First-principles data

ZrHfSi [Ima2, orthorhombic] by r²SCAN → average interband ε₂ between 800 and 2500 nm 29
AgMgBaGe$_{2}$ [I$\bar{4}$m2, tetragonal] by r²SCAN → average interband ε₂ between 800 and 2500 nm 13
TaPdPtCu [I-4m2] by r²SCAN → average interband ε₂ between 800 and 2500 nm 33
Sn$_{4}$AlPt$_{3}$La$_{2}$ [P$\bar{4}$m2, tetragonal] by r²SCAN → average interband ε₂ between 800 and 2500 nm 23
Sc4SiTe3 [I4/mmm] by r²SCAN → average interband ε₂ between 800 and 2500 nm 9.4
Mg5AgIn [P4/mmm] by r²SCAN → average interband ε₂ between 800 and 2500 nm 43
AlGaZnHf [Pmmm, orthorhombic] by r²SCAN → average interband ε₂ between 800 and 2500 nm 12
Cu$_{5}$Pd$_{6}$Y [Cmmm, orthorhombic] by r²SCAN → average interband ε₂ between 800 and 2500 nm 31
Al$_{2}$CaSrSi$_{2}$ [P$\bar{3}$m1, trigonal] by r²SCAN → average interband ε₂ between 800 and 2500 nm 9.5
Zn$_{2}$NiLa [Cmcm, orthorhombic] by r²SCAN → average interband ε₂ between 800 and 2500 nm 32
La2Rh2Al [C2/c] by r²SCAN → average interband ε₂ between 800 and 2500 nm 41
Zr5AgBi3 [P63/mcm] by r²SCAN → average interband ε₂ between 800 and 2500 nm 36
CuRh$_{2}$Ti [P4/mmm, tetragonal] by r²SCAN → average interband ε₂ between 800 and 2500 nm 31
Ru2HfAl [P4/mmm] by r²SCAN → average interband ε₂ between 800 and 2500 nm 13
Cu$_{3}$MgLa$_{2}$Ge$_{4}$ [P$\bar{4}$m2, tetragonal] by r²SCAN → average interband ε₂ between 800 and 2500 nm 28
Al$_{3}$RuSc$_{4}$ [P4/mmm, tetragonal] by r²SCAN → average interband ε₂ between 800 and 2500 nm 20